Computed values

Crystal  Space group  observed  Method  Formation energy [eV/atom]
ZrNb2Al5  I4/mmm  -  DFT-r2SCAN  -0.46
RbKCdBr4  P21/m  -  r²SCAN+rVV10  -1.57
Na5Np3O12  P-62m  -  r²SCAN+U  -2.55
Cu<sub>7</sub>In<sub>3</sub>  No. 2  formation enthalpy = -85 kJ/mol (δ)  DFT-r2SCAN  -0.04